First-principles data

[r²SCAN+U] SnMnLaCaO6 (space group P1, No. 1): bulk over shear modulus = 2.11, longitudinal sound speed = 6.53 km/s, transverse sound speed = 3.52 km/s, mean sound speed = 3.93 km/s, Debye temperature = 505 K, minimum lattice thermal conductivity = 1.4 W/(m K)